Task: estimate the LDA result for a (001) slab of rock-salt ZrN in Fm-3m (13.7 Å thick film) (remark: doubtful: it includes the strain energy of another functional's geometry).
Answer: surface energy 1.8 J/m²

Task: estimate the MACE-MPA-0 (machine-learned potential) result for the (11-20) surface of Fe2VN3 in P3m1 (4.5 Å film).
Answer: surface energy 1.2 J/m²

Q: What does PBE+D3(BJ) give for a (11-20) slab of NaBiS₂ in R-3m (8.0 Å thick film) (remark: doubtful: it includes the strain energy of another functional's geometry)?
A: The surface energy is 0.6 J/m².

Q: What does r²SCAN give for the (100) surface of FePtPd2Ni2 in C2 (8.7 Å film) (remark: doubtful: it includes the strain energy of another functional's geometry)?
A: The surface energy is 1.7 J/m².

Q: What does optB88-vdW give for the (11-20) surface of Mg2Zn2S3Se in P3m1 (5.9 Å film) (remark: doubtful: it includes the strain energy of another functional's geometry)?
A: The surface energy is 0.7 J/m².

Q: What does PET-OMat-S (machine-learned potential) give for a (110) slab of CoNiAl₂ in P4/mmm (6.1 Å thick film)?
A: The surface energy is 1.8 J/m².

Task: estimate the PBE result for a (110) slab of ZrNF in F-43m (5.5 Å thick film) (remark: doubtful: it includes the strain energy of another functional's geometry).
Answer: surface energy 1.0 J/m²

Task: estimate the PET-MAD-S 1.6 (machine-learned potential) result for a (110) slab of bcc In (16.2 Å thick film).
Answer: surface energy 0.3 J/m²
Experiment gives In (I4/mmm) a mean surface energy of 0.63 J/m² (generally measured just below the melting point).

Q: What does EAM (force field) give for the (110) surface of Fe2CuNi in P4/mmm (7.1 Å film)?
A: The surface energy is 1.6 J/m².

Task: estimate the LDA result for the (010) surface of CoCuAl2 in Cmmm (14.0 Å film).
Answer: surface energy 2.2 J/m²

Q: What does PBEsol give for a (11-20) slab of 2H-BaMnO₃ in P6₃/mmc (11.5 Å thick film) (remark: not the ground state; doubtful: it includes the strain energy of another functional's geometry)?
A: The surface energy is 0.9 J/m².

Q: What does r²SCAN give for a (010) slab of WGeSi in Cmmm (12.1 Å thick film) (remark: doubtful: it includes the strain energy of another functional's geometry)?
A: The surface energy is 1.9 J/m².